Simulation summary

monoclinic samarium oxymolybdate by DFT (r2SCAN) → mh* along c 0.85 m0
Au2Pd8Te (space group Immm) by DFT (r2SCAN) → interband contribution to ε2 at 3 eV 11, interband contribution to ε2 at 5 eV 4.8
KSrPtO3 (space group C2/m) by DFT (r2SCAN) → magnitude of CQ(Sr) 21.5 MHz, highest-frequency Sr NQR line 3.30 MHz
Al3Pt12W (space group P4/mmm) by DFT (r2SCAN) → compression modulus 251 GPa